DFT (r2SCAN) predicts that Zr2HfBa3P6 (C2/m) has a volume of 25 Å³/atom.

SevenNet-l3i5 (machine-learned potential) gives Cr2FeSe4 (C2/m) a volume of 19 Å³/atom.

PET-MAD-S 1.6 (machine-learned potential) gives Sn2HgCd3Si2P8 (C2) a volume of 23 Å³/atom.

DFT (r2SCAN) gives Pd4La2P3 (I-4m2) a volume of 19 Å³/atom.

DFT (r2SCAN) predicts that AuNiBaP (P4/nmm) has a volume of 22 Å³/atom.

DFT (PBEsol) gives Ag4KCs3F12 (P422) a volume of 17 Å³/atom.

MACE-MPA-0 (machine-learned potential) predicts that Sb4SeTe5 (Imm2) has a volume of 31 Å³/atom.

PET-OMat-S (machine-learned potential) gives Al5Mn3 (P4/mmm) a volume of 13 Å³/atom.